r2SCAN predicts that CaFe2O4-type Ho₂BaO₄ has a V_zz at the Ba nucleus of -10.7 ×10²¹ V/m², an EFG asymmetry parameter η at the Ba site of 0.39, a Ba NQCC (absolute value) of 60.9 MHz and a maximum barium nuclear quadrupole resonance (NQR) frequency of 31.2 MHz.

r2SCAN gives Li₂KAsS₄ (I4̄2m, #121) a V_zz at the S nucleus of 22.1 ×10²¹ V/m², an EFG asymmetry parameter η at the S site of 0.13, a S NQCC (absolute value) of 37.1 MHz and a maximum sulfur nuclear quadrupole resonance (NQR) frequency of 18.6 MHz.